Calculated properties

crystal & space group & system & method & remark & result \\
\hline
beta-Si$_{3}$N$_{4}$ & P6$_{3}$/m & diffusion of interstitial B, path: the lowest for long-range travel along one line, charge -1 & HSE06 & not checked against measurements & migration barrier 0.86 eV \\
one Fe atom on substrate-free monolayer 1H-TaS$_{2}$ with an isolated O_S point defect in the top S sublayer & - & at the transition state for passing through & rev-vdW-DF2 & the path crosses beside the opening & Δz from the sheet mid-plane (positive upward) -0.58 angstrom; net atomic charge of Fe from Bader analysis 0.33 e; μ_Fe (Hirshfeld) 1.03 μ_B; total magnetization 1.29 μ_B; shortest iron–sulfur distance 2.20 angstrom; shortest iron–tantalum distance 2.35 angstrom \\
reaction 3 MoO2F2(g) + 4 CH3CH2OH(g) → Mo(s) + 2 MoOF3(g) + 8 CO(g) + 12 H2(g) & - & - & optB88-vdW//rev-vdW-DF2 & this method missed its lab check, putting depositions too far uphill & electronic energy change of the reaction, ΔE 16.20 eV; Δ$_{r}$G at 200 °C, p$_{i}$ = 1 bar for every gas 3.70 eV; Δ$_{r}$G at 300 °C, p$_{i}$ = 1 bar for every gas 1.68 eV; Δ$_{r}$G at 400 °C, p$_{i}$ = 1 bar for every gas -0.37 eV \\
non-crystalline SiBCN with 8 atom % H (represented by Si$_{28}$B$_{24}$N$_{54}$C$_{8}$H$_{10}$) & - & reaction B-N + H2 → B-H + H-N of one molecule with one B-N bond, at one 1.46 Å bond picked for a low transition state, with the attacked B bonded to 1 N and 2 C, and the leaving N to 1 B and 2 Si at angles of 98° and 130° to the bond, at the transition state & r2SCAN+rVV10 & the glass is a bond-switching model; the attacked bond doesn't fully break & net Bader charge of the boron atom under attack 1.85 e; AIM charge on the departing nitrogen atom -2.15 e; net Bader charge on the reacting molecule's attacking H -0.46 e; partial charge (Bader) on the transferred H 0.34 e \\
amorphous Ga-Zn oxide (Ga:Zn = 1:1) & - & O atom (bonded to 2 Ga and 1 Zn at 1.89 to 1.95 Å), defect-free, quenched sample 2 & r2SCAN & such values missed their lab check; a learned potential made the glass & oxygen-17 quadrupolar coupling C_Q 3.74 MHz; EFG asymmetry parameter η 0.60 \\
protolytic equilibrium [PtCl₂(OH)₂(H₂O)₂] ⇌ [PtCl₂(OH)₃(H₂O)]⁻ + H⁺ in aqueous medium & - & - & ωB97M-V/C-PCM//B3LYP-D4 with no outer waters and a literature proton hydration energy & the same calculation in ωB97M-V/SMD missed its lab check & pKa (25 °C) 0.0 \\
bare Ir(111) slab & - & Cl atom (bonded to Ta, and to Ir of the surface; one of 4 alike) of intact adsorbed TaCl5, coverage 0.98 per nm² & r2SCAN on r2SCAN+rVV10 geometries & - & Cl Bader charge (ground state) -0.46 e; q$_{Bader}$(Cl) with the core hole (hole charge included) 0.00 e; adsorbate Bader electron gain in the core-hole state (overstates charge transfer) 0.67; initial-state ΔBE(Cl 2p3/2) range across like atoms (max − min) 0.30 eV \\
reaction Co(Me-amd)2(g) + AlI3(g) → CoAl(s) + 2 CH3CN(g) + 2 HCN(g) + H2(g) + 3/2 I2(g) + 2 CH4(g) & - & Me-amd: N,N'-dimethylacetamidinate & rev-vdW-DF2 & this method missed its lab check, putting depositions too far uphill & electronic energy change of the reaction, ΔE 4.12 eV; Δ$_{r}$G at 200 °C, p$_{i}$ = 1 bar for every gas -0.72 eV; Δ$_{r}$G at 300 °C, p$_{i}$ = 1 bar for every gas -1.59 eV; Δ$_{r}$G at 400 °C, p$_{i}$ = 1 bar for every gas -2.45 eV \\